DFT results

NH3 adsorbed on bare Mo(110) (1.12 nm² cell) was studied in optB88-vdW//r2SCAN+rVV10 (remark: not checked against measurements), where its molecular adsorption energy, E(surface + molecule) − E(surface) − E(molecule) equals -1.12 eV. Within HSE06 on r2SCAN geometries, a Zn atom (bonded to 4 O; 3.62 Å from the defect) at an O vacancy holding one H (charge -1; as H on metal; the missing O was bonded to 2 In, 1 Ga and 1 Zn; nearest metals In at 2.1 Å, Zn at 2.1 Å, Ga at 2.1 Å, In at 2.2 Å and Zn at 3.3 Å) in amorphous InGaZnO_x (In/Ga/Zn molar ratio 2/1/3) (remark: such values missed their lab check; a learned potential made the glass; metals trap two of the electrons, and in HSE06 such forms are almost never as stable as charge +1; includes a lasting rearrangement of the glass) is found to have a ⁶⁷Zn quadrupolar coupling constant C_Q of -22.6 MHz. The point defect V_In in ZB indium monophosphide (charge -3, atom: P with 3 In at 2.53 Å, 2.2 Å from the defect) was studied in HSE06 ΔSCF on r2SCAN geometries (remark: such values missed their lab check, which had only other elements; one k-point can split like atoms by about 0.3 eV), where its P 2p binding energy shift with respect to the pristine bulk equals -1.26 eV. the breaking of the Ge-Si bond in a cluster model of SiGe, GeH₃-SiH₃, on reaction with F⁻ in the aqueous phase (3 extra explicit H2O, [etchant] = 1 M, direct route, no adduct) was studied in LC-ωPBE-D3(BJ)/SMD//B3LYP-D4 (remark: this method missed its lab check; no saddle was found, so a constrained structure stands in for it; in ωB97M-V/SMD it lies below a neighboring minimum, so is no barrier from that side), where its free energy of TS1 (forming Ge-F, breaking Ge-Si) relative to isolated reactants at 25 °C equals 171.8 kJ mol⁻¹ and its Gibbs free energy change ΔG on going from the separated reactants to the second TS (Ge–O bond formation) at 25 °C equals 176.8 kJ mol⁻¹. Within r2SCAN ΔSCF on r2SCAN+rVV10 geometries, a surface O atom (bonded to Ga, and to Hf of the adsorbate; level with the adsorbate-free surface's top heavy atom) beside the adsorbed product of the step O-H* + Hf(NMe2)4 → O-Hf(NMe2)3* + HNMe2 on GaAs(110), with one OH on each top Ga and one H on each top As (coverage 0.74 per nm²) (remark: its lab check passed, but had no case like this; the surface is metastable, as it has a lower form; the product may have lower forms) is found to have a BE(O 1s) relative to E_vac of the surface prior to adsorption (single-line experimental calibration) of 534.33 eV. Within DFT (r2SCAN), a Zn atom (bonded to 5 O at 1.98 to 2.38 Å) in amorphous In-Ga-Zn oxide (In:Ga:Zn = 5:1:6) (defect-free, quenched sample 1) (remark: such values missed their lab check; a learned potential made the glass) is found to have a ⁶⁷Zn quadrupolar coupling constant C_Q of 18.4 MHz and an EFG tensor asymmetry of 0.28. Within transition-state theory on rev-vdW-DF2//r2SCAN+rVV10, the reaction HfCl4 → HfCl3* + Cl* at a full inhibitor layer of pivalic acid (bound by tBuCOOH → C5H9O2* + ½ H2; 3.8 per nm²), less one molecule per cell, on clean (0001) facet of Ru (10 Pa gas pressure, 1.57 nm² cell) (remark: not checked against measurements; from a constrained structure, not a true saddle; the inhibitors move aside, over an unknown barrier; the rate leaves out the wait in a deeper state, so may be far too fast; the top may be a constrained point on the way into the layer; with estimated vibrations) is found to have a log10 of the surface reaction rate constant relative to the adsorbed state, k in s⁻¹, T = 250 °C of 5.6. A15 V₃Sb (cell and coordinates from the r²SCAN meta-GGA) was studied in PBEsol + Boltzmann transport with a constant mean free path (remark: the same calculation in r2SCAN missed its lab check), where its apparent Hall density at T = 295 K based on the magnitude of the average RH equals 1.00 ×10²² cm⁻³ and its Hall mobility at 295 K divided by the mean free path in nm equals 2.33 cm²/(V s).